Computed values

Within PBE0-D3(BJ)//ωB97X-D3(BJ), the gas-phase oxidative addition Mo(EtCp)2 + HCl → MoH(EtCp)2Cl (remark: the same calculation in ωB97M-V missed its lab check on activation energies) is found to have a 298 K activation enthalpy for the triplet channel measured from the separated-reactant asymptote of -9.5 kJ mol⁻¹.

InSb (F-43m) with S on 6.25% of the Sb sites (9.0×10²⁰ cm⁻³) (periodic array of neutral dopants, at the undoped r2SCAN+rVV10 lattice, no spin-orbit coupling) was studied in HSE06 on r²SCAN geometries (remark: not checked against measurements), where its Fermi energy measured from the bottom of the conduction band for rigid filling of the undoped host bands with as many electrons equals 1.124 eV and its rigid-band DOS at E$_F$ of the host at the same n-type carrier concentration equals 3.9e+21 per eV per cm³.